Simulation summary

With PBE+D3(BJ), we obtain for Pb_{Bi} in monoclinic BiSbTe3 (P2/m, No. 10) (x_Pb = 12.5%) an a-axis lattice constant of 7.525 Å, a b lattice parameter of 4.297 Å, a c of 10.40 Å, an average bond length at the dopant site (6 nearest neighbors) of 3.186 Å and a relative change in volume per atom of -0.004 %.
With r2SCAN, we obtain for TiBiFe2O6 (R3) (remark: not the ground state; doubtful) a density of electronic states g(E) within roughly 0.4 eV on either side of the Fermi level of 0.349 states/eV per atom and an electron spin polarization in an energy window around EF of -99.99 %.
Calculations on As substituting for O (site 5 of 7) in La2Ti2O7 (Cmc21) (7.14% As) with PBEsol (remark: doubtful) yield a cell spin magnetic moment of 0.500 μ_B and a max. atomic spin moment ms of 0.159 μ_B.
In the lab, B6P (R-3m) shows a formation enthalpy of -129.7 kJ/mol (298 K, from white phosphorus; uncertainty up to 25 kcal/mol; assumed Debye temperature used, vapour equilibrium). With PET-MAD-S 1.6+D3(BJ) (machine-learned potential), we obtain for rhombohedral B6P (R-3m, No. 166) a ΔEf of -0.34 eV/atom.